First-principles data

Within DFT-PBEsol, NaSrCaInBr₆ (space group R3) (same cell size and shape as NaCaCdInBr₆) is found to have a calculated minimum direct band gap of 2.942 eV.

Within DFT-PBEsol, ordered InAs₀.₆Sb₀.₄ (space group Imm2) (remark: without LO-TO splitting) is found to have a top zone-centre optical mode of 216 cm-1.

ZnSnO₃ (space group C2/m) was studied in PET-OMat-S (machine-learned potential) (remark: without LO-TO splitting), where its top zone-centre optical mode equals 647 cm-1.

Within DFT-PBEsol, MgCd₂S₂Se (space group I4̄m2) (biaxial ε∥ = +0.8%, (001) plane) is found to have a strain-induced change in total energy of 0.375 meV/atom and an average in-plane stress (σxx + σyy)/2 (tensile > 0) of 0.350 GPa.

YInS₂ (space group R3̄m) was studied in DFT-PBEsol, where its Debye characteristic temperature from elastic data equals 280.3 K.

Zr₂BiSb (space group R3m) (under uniaxial strain of -1.5% in the [0001] direction) was studied in DFT-PBEsol (remark: without LO-TO splitting), where its top zone-centre optical mode equals 222 cm-1.

Y₂C₃N₆ (space group C2/m) was studied in PET-OMat-S (machine-learned potential), where its average volume per atom equals 13.0 Å³/atom.

YSbO₄ (space group I4₁/amd) was studied in DFT-PBEsol (remark: doubtful), where its directional harmonic mean hole mass ⟨1/mh*⟩⁻¹ equals 1.748 m_e.